Sc-doped wurtzite AlN with Sc on 41.7% of cation sites, (0001) film at 0% biaxial strain, one quasi-random Al28Sc20N48 cell | GGA-PBEsol (remark: not checked against measurements) | lattice constant a: 3.318 Å | lattice constant c: 4.929 Å
Si, substitutional gold, charge +1 | r²SCAN (remark: rough, as its electronic state depends on the k-points) | distance from Au to Si (the nearest Si): 2.37 Å | distance from Au to Si (the 2nd to 4th nearest Si): 2.44 Å
CH$_{3}$OH on CO/Rh(111) at a precoverage of 9.9 CO/nm², 1.01 nm² cell | RPBE//rev-vdW-DF2 (remark: the same calculation in rev-vdW-DF2 missed its lab check on clean surfaces) | adsorption energy (negative if bound): 0.44 eV | change in adsorption energy from the clean surface (positive if weaker): 0.47 eV
Pd7Se2 (P21/c), r2SCAN structure, axes b < a < c | GGA-PBEsol | product ρλ of resistivity and mean free path (constant mean free path, from the conductivity's mean over directions): 25.3 ×10⁻¹⁶ Ω m²
cubic diamond (C), substitutional vanadium, charge -1, 2 unpaired electrons, no free-carrier scattering | PBEsol (partly with r2SCAN force constants) + T-matrix and Boltzmann transport (remark: the same calculation in r2SCAN missed its lab check on dopants that give free carriers; leaves out scattering by the defect's spin or reorientation; from a small supercell, whose images affect the defect strongly) | threshold defect concentration (lowering the lattice thermal conductivity at 300 K by 10%): 1.4e+18 cm⁻³ | threshold defect concentration (lowering the lattice thermal conductivity at 300 K by 50%): 2.1e+19 cm⁻³
the aqueous cleavage of the Si-C bond of Si(OH)3-CH3 (a cluster model of a low-k organosilicate) by two HF, 3 further explicit waters, etchant at 1 mol/L, its parts already together, an alternative to the lowest path found, dissociative path | PBE0-D3(BJ)/SMD//B3LYP-D4 (remark: this method missed its lab check; rough, as a constrained structure stands in for a saddle) | Gibbs energy barrier at 25 °C (largest rise from the reactants or any minimum reached first): 168.2 kJ/mol
intermediate in the aqueous cleavage of the Si-O bond of Si(OH)3-OSi(OH)3 (a cluster model of SiO2) by HO2⁻ (keeping its O-O bond), 3 further explicit waters, etchant at 1 mol/L, associative path; at this point: adduct | B3LYP-D4/C-PCM | Si-O distance (bond to the leaving group): 1.683 Å
α-cristobalite SiO2(101) with 4.9 single silanols per nm², etch step (*O)3SiF + H2S(g) → (*O)2SiF(SH) + *OH (H2S breaking the Si-O back bond), 1.63 nm² cell | transition-state theory on rev-vdW-DF2//r2SCAN+rVV10 (remark: r2SCAN+rVV10 missed its lab check on barriers) | log10 of the rate of crossing the barrier in s⁻¹ (from the gas at 1 Torr, per free site, 25 °C): -21.6 | log10 of the rate of crossing the barrier in s⁻¹ (from the gas at 1 Torr, per free site, 250 °C): -11.5 | log10 of the rate of crossing the barrier in s⁻¹ (from the gas at 1 Torr, per free site, 600 °C): -6.0 | log10 of the rate constant of crossing the barrier in s⁻¹ (from the adsorbed state, 25 °C): -18.7 | log10 of the rate constant of crossing the barrier in s⁻¹ (from the adsorbed state, 250 °C): -5.7 | log10 of the rate constant of crossing the barrier in s⁻¹ (from the adsorbed state, 600 °C): 1.2
Cu (Fm$\bar{3}$m, cubic), chlorine diffusing interstitially, at the highest saddle for diffusion in three dimensions, Cl next to 4 Cu | r²SCAN (remark: rough, from a coarse k-mesh) | relaxation volume: 29.1 Å³
one Rh atom adsorbed on 2% biaxially tensile-strained free-standing pristine monolayer h-BN, where it lands, in a periodic sheet of 72 atoms | HSE06+rVV10 on r2SCAN+rVV10 geometries | highest filled level relative to the vacuum (on the atom's side): -5.02 eV | lowest empty level relative to the vacuum (on the atom's side): -2.43 eV
oxygen vacancy with incorporated nitrogen near the interface of amorphous SiO$_{2}$ on amorphous InGaZnO$_{4}$, model 2, 6.6 Å into the amorphous InGaZnO4 from interface 1 | HISS (remark: one site in one model; a metastable level in HSE06; includes a wider rearrangement of the stack; an unsure charge correction; the same calculation in HSE06 missed its lab check) | transition level above valence band of amorphous InGaZnO4 (+3/+2): 1.99 eV
OH* dissociation to H* and O* on the Ni/Si-terminated NiSi(111) surface | harmonic transition-state theory on optB88-vdW//rev-vdW-DF2 (remark: the same calculation in rev-vdW-DF2 missed its lab check on barriers) | log10 of the forward rate constant in s⁻¹ (200 °C): 3.2 | log10 of the forward rate constant in s⁻¹ (300 °C): 4.7 | log10 of the forward rate constant in s⁻¹ (400 °C): 5.8 | log10 of the backward rate constant in s⁻¹ (300 °C, per site at unit coverages): 0.1
interstitial Ca in organosilicate glass (SiCOH), CH3/Si = 1/3, charge 0, mean over cells' lowest sites | r²SCAN (remark: not checked against measurements; the glass is a bond-switching model) | solution energy (against bulk Ca): -0.41 eV | solution energy (against a free Ca atom): -2.51 eV
reaction 1/2 [RuCl2(CO)3]2(g) + SiH4(g) → Ru(s) + SiCl2(g) + 3 CO(g) + 2 H2(g) | RPBE//rev-vdW-DF2 (remark: this method missed its lab check, putting depositions too far uphill) | electronic reaction energy: 2.56 eV | reaction free energy with each gas at 1 bar (200 °C): -0.81 eV | reaction free energy with each gas at 1 bar (300 °C): -1.44 eV | reaction free energy with each gas at 1 bar (400 °C): -2.07 eV
the gas-phase reaction Si(NMe2)2(OiPr)2 → Si(NMe2)(OiPr)2 + NMe2 | r2SCAN-D4//PBE0-D3(BJ) (remark: not checked against measurements) | bond dissociation enthalpy at 298 K: 389.9 kJ/mol
(0001)-oriented α-Al$_{2}$O$_{3}$ with a hydroxylated surface, 15.3 bridge-bonded OH per nm², reaction O-H* + AlEt3 → O-AlEt2* + C2H6 (first ligand exchange), 1.37 nm² cell | transition-state theory on HSE06-D3(BJ)//r2SCAN+rVV10 (remark: r2SCAN+rVV10 missed its lab check on barriers; a higher saddle may lie on the way) | log10 of the rate constant of crossing the barrier in s⁻¹ (from the adsorbed state, 100 °C): 4.4 | log10 of the rate constant of crossing the barrier in s⁻¹ (from the adsorbed state, 200 °C): 6.1 | log10 of the rate constant of crossing the barrier in s⁻¹ (from the adsorbed state, 300 °C): 7.3 | log10 of the rate constant of crossing the barrier in s⁻¹ (from the adsorbed state, 400 °C): 8.1